Y2TiNbSi2 (P-4m2)
functional: r2SCAN
magnetic moment per atom: 0.00 μB/atom

orthorhombic Sr₂NiZn₃ (No. 25)
functional: r2SCAN
remark: metallic, and in good metals electrons carry most of the heat
bulk modulus divided by modulus of rigidity: 2.60
longitudinal sound velocity: 3.65 km/s
transverse acoustic velocity: 1.84 km/s
average sound velocity: 2.06 km/s
Debye temperature θD: 214 K
κ_min: 0.49 W/(m·K)

ilmenite-type NiMnO₃
functional: r2SCAN
mean Ni spin moment together with the spin it induces in its surroundings: 1.85 Bohr magnetons
mean Mn spin moment together with the spin it induces in its surroundings: 2.84 Bohr magnetons

TaMnRhGa (F-43m)
functional: r2SCAN + spin-orbit coupling
ΔSO: 0.070 eV
valence-band spin splitting Δv: 0.00 meV
spin splitting of the conduction band: 0.00 meV

monoclinic GeIrTe (No. 4)
functional: r2SCAN
calculated energy gap: 0.74 eV

orthorhombic ZnInCrSe₄ (No. 74)
functional: r2SCAN
b-axis electron effective mass: 0.55 m_0
effective mass of electrons along the crystallographic a axis: 0.96 m_0
electron mass parallel to the c-axis: 2.4 m_0

rhombohedral MnHfCl₆ (No. 148)
functional: r2SCAN+U+rVV10
DOS effective mass md* of the conduction band: 7.9 m_0
Nc at 300 K: 5.6e+20 cm^-3
energy of the next same-spin conduction band above the lowest conduction band: 0.01 eV
hole effective mass mh*: 5.2 m_0
density of states effective mass of holes: 8.3 m_0
effective density of states in the valence band at 300 K: 6e+20 cm^-3

triclinic Na₄Sn₄(C₂O₄)₃F₆ (No. 2)
functional: r2SCAN
electron m* at 6° relative to the a axis: 2.5 m_0
conduction-band effective mass at 14° from [11̄1̄]: 7.6 m_0
conduction-band effective mass at 9° from [011̄]: 15 m_0